Simulation summary

GGA-PBEsol run on tetragonal Cu₂SrBaS₂F₂ (space group P4mm, no. 99), neutral vacancy on the copper sublattice, 32-atom cell, chemical potentials of the pure elements finished: formation energy E_f = 0.33 eV
GGA-PBEsol run on orthorhombic In₄NP₃ (space group Pmm2, no. 25), neutral vacancy on the nitrogen sublattice, 32-atom cell, chemical potentials of the pure elements finished: formation energy E_f = 0.80 eV
GGA-PBEsol run on trigonal IrMgSrO₆ (space group P312, no. 149), neutral strontium self-interstitial, 27-atom cell, chemical potentials of the pure elements finished: formation energy E_f = -5.26 eV
GGA-PBEsol run on tetragonal AuPt₁₂Sb₃ (space group P4/mmm, no. 123), neutral antimony self-interstitial, 32-atom cell, chemical potentials of the pure elements (remark: doubtful: the cell's symmetry or starting geometry may have kept it from a lower structure) finished: formation energy E_f = 7.15 eV
SevenNet-l3i5 (machine-learned potential) run on tetragonal SmSF (space group P4/nmm, no. 129), neutral vacancy on the samarium sublattice, 24-atom cell, chemical potentials of the pure elements finished: formation energy E_f = 8.90 eV
GGA-PBEsol run on Ga6AsSb5 (space group R3), neutral Ga vacancy (site 2 of 4), 24-atom cell, from the pure elements (remark: doubtful) finished: formation energy E_f = 1.71 eV
HSE run on monoclinic In₅P₃Sb₂ (space group C2, no. 5), neutral vacancy on the antimony sublattice, 30-atom cell, chemical potentials of the pure elements (remark: doubtful: it includes the strain energy of another functional's geometry) finished: formation energy E_f = 2.94 eV
r²SCAN run on orthorhombic IrHfGe (space group Pnma, no. 62), neutral vacancy on the hafnium sublattice, 24-atom cell, chemical potentials of the pure elements finished: formation energy E_f = 2.80 eV
r²SCAN run on Nb6Mn3O11 (space group P-3m1), neutral O vacancy (next to 4 Nb), 40-atom cell, from the pure elements (remark: not the ground state) finished: formation energy E_f = 6.66 eV
MS-B86bl run on Au4Zn3In (space group P4/mmm), neutral Zn vacancy (site 1 of 3), 32-atom cell, from the pure elements (remark: doubtful: it includes the strain energy of another functional's geometry) finished: formation energy E_f = 0.54 eV
MACE-MPA-0 (machine-learned potential) run on hexagonal Ti₅Si₃N (space group P6₃/mcm, no. 193), neutral nitrogen antisite on the silicon site, 36-atom cell, chemical potentials of the pure elements finished: formation energy E_f = 0.94 eV
HSE run on orthorhombic CuY₃O (space group Cmcm, no. 63), neutral vacancy on the oxygen sublattice, 30-atom cell, chemical potentials of the pure elements (remark: doubtful: it includes the strain energy of another functional's geometry) finished: formation energy E_f = 6.20 eV
HSE run on monoclinic Ge₈S₃Te₅ (space group Cm, no. 8), neutral vacancy on the tellurium sublattice (site 3 of 3), 32-atom cell, chemical potentials of the pure elements (remark: doubtful: it includes the strain energy of another functional's geometry) finished: formation energy E_f = 1.84 eV
PET-OMat-S (machine-learned potential) run on HfZrNi4 (space group F-43m), neutral Zr vacancy, 24-atom cell, from the pure elements finished: formation energy E_f = 0.83 eV
MACE-MPA-0 (machine-learned potential) run on trigonal Fe₆BSi₂ (space group P31m, no. 157), neutral vacancy on the iron sublattice (13-fold site), 27-atom cell, chemical potentials of the pure elements finished: formation energy E_f = 1.12 eV
r²SCAN run on vanadium aluminum carbide MAX phase, neutral vanadium antisite on the aluminum site, 32-atom cell, chemical potentials of the pure elements finished: formation energy E_f = 0.92 eV
DFT-LDA run on monoclinic Al₃Ga₄ScN₈ (space group Cm, no. 8), neutral vacancy on the aluminum sublattice (site 1 of 3), 32-atom cell, chemical potentials of the pure elements (remark: doubtful: it includes the strain energy of another functional's geometry) finished: formation energy E_f = 8.52 eV
BLYP run on monoclinic ZnAgAu₆Sr₂ (space group C2/m, no. 12), neutral vacancy on the gold sublattice (site 2 of 2), 30-atom cell, chemical potentials of the pure elements (remark: doubtful: it includes the strain energy of another functional's geometry) finished: formation energy E_f = 0.44 eV
r²SCAN run on tetragonal VMo₂O₆ (space group P4₂/mnm, no. 136), neutral vacancy on the molybdenum sublattice, 36-atom cell, chemical potentials of the pure elements finished: formation energy E_f = 2.98 eV
rev-vdW-DF2 run on orthorhombic Hf₅Sb₃ (space group Fmmm, no. 69), neutral vacancy on the hafnium sublattice (11-fold site), supercell of 32 atoms, under hafnium-rich conditions (remark: doubtful: it includes the strain energy of another functional's geometry) finished: formation energy E_f = 2.12 eV
GGA-PBEsol run on triclinic TiFe₃Bi₃PbO₁₂ (space group P1, no. 1), neutral vacancy on the oxygen sublattice (site 10 of 12), 40-atom cell, chemical potentials of the pure elements (remark: not the ground state) finished: formation energy E_f = 3.48 eV
HSE run on TaNbCN (space group P3m1), neutral C vacancy (site 3 of 3), 48-atom cell, from the pure elements (remark: doubtful: it includes the strain energy of another functional's geometry) finished: formation energy E_f = 1.25 eV
PET-OMat-S (machine-learned potential) run on Nb3Cu (space group P4/nmm), neutral Cu-on-Nb antisite (next to 1 Cu and 13 Nb), 32-atom cell, Cu-rich finished: formation energy E_f = 0.71 eV
WC run on ScInZnSe3 (space group Cmcm), neutral In vacancy, 36-atom cell, from the pure elements (remark: doubtful: it includes the strain energy of another functional's geometry) finished: formation energy E_f = 0.83 eV